Computed values

a single gas-phase pair of neutral Y and Ta atoms (lowest-energy state found, separate α and β spatial orbitals) was studied in scalar-relativistic r2SCAN, where its expectation value of S² (1.4 Å apart) equals 1.01, its expectation value of S² (1.5 Å apart) equals 1.01, its expectation value of S² (1.6 Å apart) equals 1.01, its expectation value of S² (1.8 Å apart) equals 1.01, its expectation value of S² (2 Å apart) equals 2.05 and its expectation value of S² (2.2 Å apart) equals 2.07. Within scalar-relativistic r2SCAN, a single gas-phase pair of neutral Kr and Te atoms (lowest-energy state found, separate α and β spatial orbitals) is found to have an expectation value of S² (2.2 Å apart) of 0.00, an expectation value of S² (2.4 Å apart) of 0.00, an expectation value of S² (2.6 Å apart) of 0.00, an expectation value of S² (2.8 Å apart) of 2.01, an expectation value of S² (3 Å apart) of 2.01 and an expectation value of S² (3.25 Å apart) of 2.01. a single gas-phase pair of neutral P and Ru atoms (lowest-energy state found, separate α and β spatial orbitals) was studied in scalar-relativistic r2SCAN, where its expectation value of S² (0.5 Å apart) equals 3.75, its expectation value of S² (0.6 Å apart) equals 3.76, its expectation value of S² (0.7 Å apart) equals 3.76, its expectation value of S² (0.8 Å apart) equals 3.76, its expectation value of S² (0.9 Å apart) equals 3.76 and its expectation value of S² (1 Å apart) equals 0.76. a single gas-phase pair of neutral Ar and Au atoms (lowest-energy state found, separate α and β spatial orbitals) was studied in scalar-relativistic r2SCAN, where its expectation value of S² (2.2 Å apart) equals 0.75, its expectation value of S² (2.4 Å apart) equals 0.75, its expectation value of S² (2.6 Å apart) equals 0.75, its expectation value of S² (2.8 Å apart) equals 0.75 and its expectation value of S² (3 Å apart) equals 0.75.